Calculated properties

MgCdHg4S6 (Cm), +1.6% uniaxial strain along [100]
functional: HSE06
longest S–X distance (X = first-shell neighbor): 2.580 Å
average transverse strain: -0.562 %

triclinic C<sub>4</sub>N<sub>5</sub>S<sub>3</sub> (P-1), -2% uniaxial strain parallel to [010]
functional: r2SCAN+D3(BJ)
longest S–X distance (X = first-shell neighbor): 1.726 Å

orthorhombic MoS<sub>3</sub> (molybdenum trisulfide) (Pnma), (001) plane strained biaxially by +1.2%
functional: r2SCAN+rVV10
longest S–X distance (X = first-shell neighbor): 2.541 Å
strain component in the direction normal to (001): -0.827 %

chalcostibite copper antimony disulfide (Pnma)
functional: HSE06
longest S–X distance (X = first-shell neighbor): 2.427 Å

monoclinic Ba<sub>2</sub>CaNbS<sub>6</sub> (C2/m), P = 1 GPa
functional: r²SCAN
longest S–X distance (X = first-shell neighbor): 2.721 Å
change in cell volume: -1.887 %

wurtzite-stannite copper cadmium germanium sulfide (Pmn2<sub>1</sub>), (010) plane strained biaxially by +1%
functional: HSE06
longest S–X distance (X = first-shell neighbor): 2.576 Å
strain component in the direction normal to (010): -0.878 %

monoclinic Ge<sub>6</sub>S<sub>3</sub>Se<sub>2</sub>Te (Cm), (001) plane strained biaxially by -1.2%
functional: PBEsol
longest S–X distance (X = first-shell neighbor): 3.123 Å
strain component in the direction normal to (001): 1.087 %

orthorhombic Cu<sub>2</sub>ZnSnS<sub>4</sub> (CZTS) (Ama2)
functional: r²SCAN
longest S–X distance (X = first-shell neighbor): 2.526 Å

C10H8N2S2 (P21/c), at 1.5 GPa
functional: HSE06+D3
longest S–X distance (X = first-shell neighbor): 1.734 Å
change in cell volume: -9.650 %

monoclinic Hf<sub>3</sub>SSe<sub>3</sub>Te<sub>2</sub> (Cm), (100) plane strained biaxially by -1.6%
functional: r2SCAN+D3(BJ)
longest S–X distance (X = first-shell neighbor): 2.526 Å
strain component in the direction normal to (100): 1.486 %

monoclinic C<sub>26</sub>H<sub>10</sub>F<sub>4</sub>S<sub>4</sub> (P2<sub>1</sub>/c), P = 2 GPa
functional: r2SCAN+D3(BJ)
longest S–X distance (X = first-shell neighbor): 1.756 Å
change in cell volume: -9.674 %

triclinic C<sub>22</sub>H<sub>12</sub>S<sub>4</sub> (P-1), P = 1 GPa
functional: HSE06+D3
longest S–X distance (X = first-shell neighbor): 1.739 Å
change in cell volume: -6.822 %

triclinic PdS<sub>6</sub>Br<sub>2</sub> (P-1), -1% uniaxial strain parallel to [001]
functional: r2SCAN+rVV10
longest S–X distance (X = first-shell neighbor): 2.296 Å
average transverse strain: 0.416 %

monoclinic PtTa<sub>2</sub>S<sub>4</sub>Se<sub>2</sub> (C2/m), +1.2% uniaxial strain parallel to [010]
functional: r2SCAN+D3(BJ)
longest S–X distance (X = first-shell neighbor): 2.594 Å
average transverse strain: -0.211 %

monoclinic Ba<sub>6</sub>Se<sub>4</sub>S (C2/m), (100) plane strained biaxially by -2%
functional: r²SCAN
longest S–X distance (X = first-shell neighbor): 3.225 Å
strain component in the direction normal to (100): 1.660 %

Pt8SeS7 (P1), +0.8% uniaxial strain along [010]
functional: HSE06
longest S–X distance (X = first-shell neighbor): 2.373 Å
average transverse strain: -0.268 %

C6Al2Cl10N2S4 (P-1), +1% uniaxial strain along [001]
functional: HSE06+D3
longest S–X distance (X = first-shell neighbor): 1.703 Å

orthorhombic ordered Mg<sub>0.4</sub>Zn<sub>0.6</sub>S (Imm2), +0.5% uniaxial strain parallel to [010]
functional: HSE06
longest S–X distance (X = first-shell neighbor): 2.447 Å
average transverse strain: -0.159 %

monoclinic PS<sub>3</sub>F (Pc), (100) plane strained biaxially by +2.4%
functional: HSE06+D3
longest S–X distance (X = first-shell neighbor): 2.116 Å

SeS (P1), +2% biaxial strain in the (001) plane
functional: HSE06+D3
longest S–X distance (X = first-shell neighbor): 2.206 Å
strain component in the direction normal to (001): -0.221 %

monoclinic ordered IrSnSe<sub>0.5</sub>S<sub>0.5</sub> (Pc), (010) plane strained biaxially by -2.4%
functional: HSE06
longest S–X distance (X = first-shell neighbor): 2.617 Å
strain component in the direction normal to (010): 1.405 %

monoclinic ordered Li<sub>2</sub>Si<sub>0.5</sub>Ge<sub>0.5</sub>S<sub>3</sub> (Cm), (001) plane strained biaxially by +1.5%
functional: HSE06
longest S–X distance (X = first-shell neighbor): 2.586 Å
strain component in the direction normal to (001): -0.868 %

triclinic C<sub>5</sub>H<sub>4</sub>N<sub>2</sub>O<sub>3</sub>S<sub>2</sub> (P-1), (001) plane strained biaxially by -1.2%
functional: r2SCAN+D3(BJ)
longest S–X distance (X = first-shell neighbor): 1.758 Å

monoclinic CsNaZnS<sub>2</sub> (C2/c), -3% uniaxial strain parallel to [100]
functional: HSE06
longest S–X distance (X = first-shell neighbor): 2.414 Å
average transverse strain: 1.173 %